Calculations on an O atom (bonded to 3 In; 3.98 Å from the defect) at an O vacancy (charge 0; the missing O was bonded to 1 In, 1 Ga and 1 Zn; nearest metals Ga at 1.5 Å, In at 1.9 Å, Zn at 2.2 Å, Ga at 3.3 Å and Ga at 3.4 Å) in low-density amorphous InGaZnO4 (4.75 g/cm³) with r2SCAN (remark: not checked against measurements; a learned potential made the glass; with the core hole its sign may differ) yield an initial-state chemical shift of the O 1s binding energy from its mean in the defect-free film of -0.75 eV and an O 1s binding energy shift in the initial-state approximation, relative to the same atom without the defect of -0.06 eV.
Calculations on an O atom (bonded to 1 Ga and 2 Zn; 3.86 Å from the defect) at interstitial H (charge +1; as a hydroxyl; nearest metals Zn at 2.3 Å, Ga at 2.5 Å, In at 2.7 Å, Zn at 2.8 Å and Ga at 3.0 Å) in amorphous 1:2:1 indium-gallium-zinc oxide with r2SCAN (remark: not checked against measurements; a learned potential made the glass; includes a lasting rearrangement of the glass; without the cell's charged background, about 0.2 eV higher per unit of positive charge; with the core hole its sign may differ) yield an initial-state chemical shift of the O 1s binding energy from its mean in the defect-free film of -0.19 eV and an O 1s binding energy shift in the initial-state approximation, relative to the same atom without the defect of -0.07 eV.
With r2SCAN, we obtain for an O atom (bonded to 2 In and 1 Ga; 2.82 Å from the defect) at an O vacancy (charge 0; the missing O was bonded to 3 In; nearest metals In at 1.7 Å, In at 1.8 Å, In at 2.2 Å, In at 3.2 Å and Ga at 3.6 Å) in amorphous 3:1:1 indium-gallium-zinc oxide (remark: not checked against measurements; a learned potential made the glass; with the core hole its sign may differ) an initial-state chemical shift of the O 1s binding energy from its mean in the defect-free film of 0.18 eV and an O 1s binding energy shift in the initial-state approximation, relative to the same atom without the defect of 0.13 eV.
Calculations on an O atom (bonded to 1 In, 1 Ga and 1 Zn; 3.67 Å from the defect) at an O vacancy (charge 0; the missing O was bonded to 1 In, 1 Ga and 1 Zn; nearest metals Ga at 1.7 Å, In at 1.8 Å, Zn at 2.5 Å, Zn at 3.3 Å and Zn at 3.5 Å) in amorphous 1:3:6 indium-gallium-zinc oxide with r2SCAN (remark: not checked against measurements; a learned potential made the glass; with the core hole its sign may differ) yield an initial-state chemical shift of the O 1s binding energy from its mean in the defect-free film of -0.25 eV and an O 1s binding energy shift in the initial-state approximation, relative to the same atom without the defect of 0.00 eV.
With r2SCAN, we obtain for an O atom (bonded to 3 In and 1 Zn; 3.17 Å from the defect) at an O vacancy holding two H (charge +2; as one H on metal and a hydroxyl; the missing O was bonded to 3 In and 1 Zn; nearest metals In at 2.1 Å, In at 2.1 Å, In at 2.6 Å, Zn at 2.7 Å and In at 3.6 Å) in amorphous 5:1:3 indium-gallium-zinc oxide (remark: not checked against measurements; a learned potential made the glass; includes a lasting rearrangement of the glass; without the cell's charged background, about 0.2 eV higher per unit of positive charge; with the core hole its sign may differ) an initial-state chemical shift of the O 1s binding energy from its mean in the defect-free film of 0.43 eV and an O 1s binding energy shift in the initial-state approximation, relative to the same atom without the defect of 0.02 eV.
Calculations on an O atom (bonded to 2 In and 1 Ga; 2.95 Å from the defect) at an O vacancy (charge +2; the missing O was bonded to 4 In; nearest metals In at 2.0 Å, In at 2.3 Å, In at 2.4 Å, In at 2.4 Å and Ga at 3.3 Å) in amorphous 3:1:2 indium-gallium-zinc oxide with r2SCAN (remark: not checked against measurements; a learned potential made the glass; includes a lasting rearrangement of the glass; without the cell's charged background, about 0.2 eV higher per unit of positive charge; with the core hole its sign may differ) yield an initial-state chemical shift of the O 1s binding energy from its mean in the defect-free film of -0.01 eV and an O 1s binding energy shift in the initial-state approximation, relative to the same atom without the defect of 0.35 eV.
With r2SCAN, we obtain for an O atom (bonded to 3 Ga and 1 Zn; 3.48 Å from the defect) at an O vacancy holding one H (charge -1; as H on metal; the missing O was bonded to 1 In and 2 Ga; nearest metals Ga at 1.5 Å, In at 1.6 Å, Ga at 2.3 Å, Ga at 3.3 Å and Zn at 3.6 Å) in amorphous In-Ga-Zn oxide (In:Ga:Zn = 1:4:1) (remark: not checked against measurements; a learned potential made the glass; metals trap two of the electrons, and in HSE06 such forms are almost never as stable as charge +1; without the cell's charged background, about 0.2 eV higher per unit of positive charge; with the core hole its sign may differ) an initial-state chemical shift of the O 1s binding energy from its mean in the defect-free film of 1.20 eV and an O 1s binding energy shift in the initial-state approximation, relative to the same atom without the defect of -0.12 eV.
Calculations on an O atom (bonded to 2 In and 1 Ga; to 3 In and 1 Ga without the defect; 1.46 Å from the defect) at interstitial H (charge +1; as a hydroxyl; nearest metals Ga at 2.4 Å, In at 2.7 Å, Ga at 2.8 Å, In at 2.9 Å and In at 3.1 Å) in amorphous In-Ga mixed oxide with a molar In-to-Ga ratio of 1:1 with r2SCAN (remark: not checked against measurements; a learned potential made the glass; includes a lasting rearrangement of the glass; without the cell's charged background, about 0.2 eV higher per unit of positive charge; with the core hole its sign may differ) yield an initial-state chemical shift of the O 1s binding energy from its mean in the defect-free film of -0.13 eV and an O 1s binding energy shift in the initial-state approximation, relative to the same atom without the defect of 0.03 eV.
Calculations on an O atom (bonded to 2 In, 1 Ga and 1 Zn; to 1 In, 1 Ga and 2 Zn without the defect; 3.31 Å from the defect) at interstitial H (charge -1; as a hydroxyl; nearest metals Zn at 2.5 Å, In at 2.6 Å, In at 2.6 Å, Zn at 2.9 Å and Ga at 3.0 Å) in amorphous 2:2:1 indium-gallium-zinc oxide with r2SCAN (remark: not checked against measurements; a learned potential made the glass; metals trap two of the electrons, and in HSE06 such forms are almost never as stable as charge +1; includes a lasting rearrangement of the glass; without the cell's charged background, about 0.2 eV higher per unit of positive charge; with the core hole its sign may differ) yield an initial-state chemical shift of the O 1s binding energy from its mean in the defect-free film of -0.28 eV and an O 1s binding energy shift in the initial-state approximation, relative to the same atom without the defect of -0.17 eV.
With r2SCAN, we obtain for an O atom (bonded to 1 In, 1 Ga and 1 Zn; to 1 In, 2 Ga and 1 Zn without the defect; 2.71 Å from the defect) at an O vacancy holding one H (charge +1; as H on metal; the missing O was bonded to 1 In, 1 Ga and 1 Zn; nearest metals Zn at 1.7 Å, In at 2.1 Å, Ga at 2.5 Å, Ga at 3.0 Å and Zn at 3.6 Å) in amorphous 2:1:1 indium-gallium-zinc oxide (remark: not checked against measurements; a learned potential made the glass; includes a lasting rearrangement of the glass; without the cell's charged background, about 0.2 eV higher per unit of positive charge; with the core hole its sign may differ) an initial-state chemical shift of the O 1s binding energy from its mean in the defect-free film of -0.09 eV and an O 1s binding energy shift in the initial-state approximation, relative to the same atom without the defect of -0.28 eV.
With r2SCAN, we obtain for an O atom (of a hydroxyl; neighbours Zn at 2.09 Å (which has 4 O), In at 2.19 Å (6 O), In at 2.20 Å (6 O); H at 0.998 Å; 1.0 Å from the defect) at interstitial H (charge +1; as a hydroxyl; nearest metals In at 2.6 Å, Zn at 2.7 Å, In at 2.7 Å, In at 2.7 Å and In at 2.8 Å) in amorphous In-Ga-Zn oxide (In:Ga:Zn = 2:1:2) (remark: not checked against measurements; a learned potential made the glass; without the cell's charged background, about 0.2 eV higher per unit of positive charge; with the core hole its sign may differ) an initial-state chemical shift of the O 1s binding energy from its mean in the defect-free film of 0.57 eV and an O 1s binding energy shift in the initial-state approximation, relative to the same atom without the defect of 1.39 eV.
With r2SCAN, we obtain for an O atom (bonded to 3 Ga; 3.44 Å from the defect) at interstitial H (charge -1; as H on metal; nearest metals Ga at 1.7 Å, Ga at 2.0 Å, Ga at 2.2 Å, Ga at 2.7 Å and Ga at 2.9 Å) in amorphous Ga-Zn mixed oxide with a molar Ga-to-Zn ratio of 5:1 (remark: not checked against measurements; a learned potential made the glass; usually not the lowest form at this charge; without the cell's charged background, about 0.2 eV higher per unit of positive charge; with the core hole its sign may differ) an initial-state chemical shift of the O 1s binding energy from its mean in the defect-free film of -0.81 eV and an O 1s binding energy shift in the initial-state approximation, relative to the same atom without the defect of -0.34 eV.
With r2SCAN, we obtain for an O atom (bonded to 4 Ga; 3.40 Å from the defect) at interstitial H (charge +1; as a hydroxyl; nearest metals Ga at 2.3 Å, Ga at 2.6 Å, Ga at 2.7 Å, Ga at 2.8 Å and Ga at 2.9 Å) in amorphous Ga2O3 (remark: not checked against measurements; a learned potential made the glass; includes a lasting rearrangement of the glass; without the cell's charged background, about 0.2 eV higher per unit of positive charge; with the core hole its sign may differ) an initial-state chemical shift of the O 1s binding energy from its mean in the defect-free film of 0.36 eV and an O 1s binding energy shift in the initial-state approximation, relative to the same atom without the defect of 0.06 eV.
Calculations on an O atom (bonded to 3 In and 1 Zn; 3.48 Å from the defect) at interstitial H (charge +1; as a hydroxyl; nearest metals Zn at 2.4 Å, Zn at 2.5 Å, In at 2.6 Å, Zn at 2.7 Å and Zn at 3.0 Å) in amorphous 1:3:2 indium-gallium-zinc oxide with r2SCAN (remark: not checked against measurements; a learned potential made the glass; without the cell's charged background, about 0.2 eV higher per unit of positive charge; with the core hole its sign may differ) yield an initial-state chemical shift of the O 1s binding energy from its mean in the defect-free film of -0.40 eV and an O 1s binding energy shift in the initial-state approximation, relative to the same atom without the defect of 0.25 eV.
With r2SCAN, we obtain for an O atom (bonded to 1 In and 3 Zn; 3.80 Å from the defect) at an O vacancy holding two H (charge 0; as two H on metals; the missing O was bonded to 4 Zn; nearest metals Zn at 1.9 Å, Zn at 2.0 Å, Zn at 2.1 Å, Zn at 2.1 Å and Zn at 3.7 Å) in amorphous 1:1:4 indium-gallium-zinc oxide (remark: not checked against measurements; a learned potential made the glass; includes a lasting rearrangement of the glass; with the core hole its sign may differ) an initial-state chemical shift of the O 1s binding energy from its mean in the defect-free film of -0.18 eV and an O 1s binding energy shift in the initial-state approximation, relative to the same atom without the defect of -0.11 eV.
With r2SCAN, we obtain for an O atom (bonded to 2 In and 1 Ga; 3.38 Å from the defect) at an O vacancy (charge 0; the missing O was bonded to 1 In and 2 Ga; nearest metals In at 1.7 Å, Ga at 1.8 Å, Ga at 2.5 Å, Ga at 3.3 Å and In at 3.4 Å) in amorphous In-Ga oxide (In:Ga = 2:1) (remark: not checked against measurements; a learned potential made the glass; includes a lasting rearrangement of the glass; with the core hole its sign may differ) an initial-state chemical shift of the O 1s binding energy from its mean in the defect-free film of -0.41 eV and an O 1s binding energy shift in the initial-state approximation, relative to the same atom without the defect of 0.04 eV.
Calculations on an O atom (bonded to 1 In and 2 Ga; 3.58 Å from the defect) at interstitial H (charge -1; as a hydroxyl; nearest metals Ga at 2.3 Å, Ga at 2.4 Å, In at 2.6 Å, Ga at 2.8 Å and Ga at 3.0 Å) in amorphous In-Ga mixed oxide with a molar In-to-Ga ratio of 1:5 with r2SCAN (remark: not checked against measurements; a learned potential made the glass; metals trap two of the electrons, and in HSE06 such forms are almost never as stable as charge +1; without the cell's charged background, about 0.2 eV higher per unit of positive charge; with the core hole its sign may differ) yield an initial-state chemical shift of the O 1s binding energy from its mean in the defect-free film of -0.09 eV and an O 1s binding energy shift in the initial-state approximation, relative to the same atom without the defect of -0.06 eV.
Calculations on an O atom (bonded to 1 In and 3 Zn; 3.51 Å from the defect) at an O vacancy holding one H (charge -1; as H on metal; the missing O was bonded to 1 In, 1 Ga and 2 Zn; nearest metals Zn at 1.9 Å, Ga at 1.9 Å, In at 2.2 Å, Zn at 2.3 Å and Zn at 3.4 Å) in amorphous 5:1:6 indium-gallium-zinc oxide with r2SCAN (remark: not checked against measurements; a learned potential made the glass; it may ionize in a larger cell; metals trap two of the electrons, and in HSE06 such forms are almost never as stable as charge +1; without the cell's charged background, about 0.2 eV higher per unit of positive charge; with the core hole its sign may differ) yield an initial-state chemical shift of the O 1s binding energy from its mean in the defect-free film of -0.22 eV and an O 1s binding energy shift in the initial-state approximation, relative to the same atom without the defect of -0.20 eV.
Calculations on an O atom (bonded to 2 In and 2 Zn; 3.31 Å from the defect) at an O vacancy (charge +2; the missing O was bonded to 2 In and 1 Zn; nearest metals In at 2.1 Å, Zn at 2.2 Å, In at 2.6 Å, In at 3.3 Å and In at 3.4 Å) in amorphous 10:1:1 indium-gallium-zinc oxide with r2SCAN (remark: not checked against measurements; a learned potential made the glass; without the cell's charged background, about 0.2 eV higher per unit of positive charge; with the core hole its sign may differ) yield an initial-state chemical shift of the O 1s binding energy from its mean in the defect-free film of -0.23 eV and an O 1s binding energy shift in the initial-state approximation, relative to the same atom without the defect of 0.04 eV.
With r2SCAN, we obtain for an O atom (bonded to 3 In; 3.25 Å from the defect) at an O vacancy (charge +2; the missing O was bonded to 3 In; nearest metals In at 2.1 Å, In at 2.1 Å, In at 2.3 Å, In at 3.5 Å and In at 3.6 Å) in amorphous In2O3 (remark: not checked against measurements; a learned potential made the glass; includes a lasting rearrangement of the glass; without the cell's charged background, about 0.2 eV higher per unit of positive charge; with the core hole its sign may differ) an initial-state chemical shift of the O 1s binding energy from its mean in the defect-free film of -0.63 eV and an O 1s binding energy shift in the initial-state approximation, relative to the same atom without the defect of -0.03 eV.
With r2SCAN, we obtain for an O atom (neighbours Zn at 1.95 Å (which has 4 O), In at 2.18 Å (6 O), In at 2.20 Å (4 O), In at 2.23 Å (5 O); 2.85 Å from the defect) at an O vacancy holding two H (charge 0; as two H on metals; the missing O was bonded to 2 In and 2 Zn; nearest metals Zn at 1.8 Å, In at 2.2 Å, In at 2.4 Å, Zn at 3.0 Å and Ga at 3.4 Å) in amorphous 1:1:2 indium-gallium-zinc oxide (remark: not checked against measurements; a learned potential made the glass; with the core hole its sign may differ) an initial-state chemical shift of the O 1s binding energy from its mean in the defect-free film of 0.50 eV and an O 1s binding energy shift in the initial-state approximation, relative to the same atom without the defect of 0.24 eV.
With r2SCAN, we obtain for an O atom (bonded to 4 Zn; 3.96 Å from the defect) at interstitial H (charge +1; as a hydroxyl; nearest metals Zn at 2.4 Å, Zn at 2.6 Å, Zn at 2.6 Å, Zn at 2.6 Å and Zn at 2.7 Å) in amorphous Ga-Zn oxide (Ga:Zn = 1:5) (remark: not checked against measurements; a learned potential made the glass; without the cell's charged background, about 0.2 eV higher per unit of positive charge; with the core hole its sign may differ) an initial-state chemical shift of the O 1s binding energy from its mean in the defect-free film of 0.14 eV and an O 1s binding energy shift in the initial-state approximation, relative to the same atom without the defect of 0.07 eV.
Calculations on an O atom (bonded to 2 In and 1 Ga; to 2 In, 1 Ga and 1 Zn without the defect; 2.27 Å from the defect) at an O vacancy (charge +2; the missing O was bonded to 2 In, 1 Ga and 1 Zn; nearest metals Zn at 2.0 Å, In at 2.3 Å, In at 2.4 Å, Ga at 2.5 Å and Ga at 2.7 Å) in amorphous 4:2:3 indium-gallium-zinc oxide with r2SCAN (remark: not checked against measurements; a learned potential made the glass; without the cell's charged background, about 0.2 eV higher per unit of positive charge; with the core hole its sign may differ) yield an initial-state chemical shift of the O 1s binding energy from its mean in the defect-free film of 0.11 eV and an O 1s binding energy shift in the initial-state approximation, relative to the same atom without the defect of -0.18 eV.
Calculations on an O atom (bonded to 4 In; 2.67 Å from the defect) at interstitial H (charge -1; as H on metal; nearest metals In at 2.0 Å, In at 2.0 Å, In at 2.7 Å, In at 3.1 Å and In at 3.2 Å) in amorphous In-Zn mixed oxide with a molar In-to-Zn ratio of 5:1 with r2SCAN (remark: not checked against measurements; a learned potential made the glass; usually not the lowest form at this charge; includes a lasting rearrangement of the glass; without the cell's charged background, about 0.2 eV higher per unit of positive charge; with the core hole its sign may differ) yield an initial-state chemical shift of the O 1s binding energy from its mean in the defect-free film of -0.28 eV and an O 1s binding energy shift in the initial-state approximation, relative to the same atom without the defect of -0.09 eV.